First-principles data

| Formula | Symmetry | Case | Method | Remark | μ(Ru) [μB] |
|---|---|---|---|---|---|
| copper | Fm3̄m | Ru solute atom at the (100) surface, Ru adatom at the step of unreconstructed vicinal (9 1̄ 1), 11.4 Å wide terraces, one Ru every 7.6 Å along the [011] step direction | RPBE on rescaled PBEsol geometries | relaxed with another moment than this method's | 1.8 |